With GGA-PBEsol, we obtain for P segregated at the Σ5 (310)[001] symmetric tilt grain boundary in fcc Ir (one impurity atom per 0.94 nm²) (remark: the same calculation in r2SCAN missed its lab check) an E_seg,min (from a bulk Ir substitutional site, negative if bound) of -2.26 eV.